Calculated properties

crystal, system, theory, remark, result
clean InP(110), "reaction SiH4(g) → SiH3* + H* (dissociative adsorption; SiH3 goes to the P atom and H to the In atom) at two top atoms that surface each other across a trough (bare In and bare P), 1.47 nm² cell", rev-vdW-DF2//r2SCAN+rVV10, not checked against measurements, reactant adsorption energy (negative if bound) -0.32 eV; energy of reaction from isolated reactants to product -0.27 eV
"initially bare Ge(100), with buckled dimers (p(2×2)), after adsorbing 1.6 HBr per nm²", 1.28 nm² cell, r2SCAN+rVV10, this method missed its lab check on level shifts, "E_vac(modified) − E_vac(unmodified), each relative to the potential deep in the slab 0.41 eV"